First-principles data

## low-cristobalite SiO<sub>2</sub>(101) (single-silanol coverage: 4.9 nm⁻²), band of the antisymmetric deformation of CH3 bonded to N (12 modes per cell) at the reacting site after the step Hf-O-H* + Hf(NMe2)4 → Hf-O-Hf(NMe2)3* + HNMe2 (earlier: HfCl4 binds at O-H and loses Cl as HCl, then H2O replaces the grafted group's Cl with OH, releasing HCl (three times)), 1.6 nm² surface cell
r2SCAN+rVV10 results
remark: such values missed their lab check in r2SCAN+rVV10; the product may have lower forms
intensity-weighted harmonic frequency ΣI_iω_i/ΣI_i: 1481 cm⁻¹
harmonic frequency with H replaced by D: 1065 cm⁻¹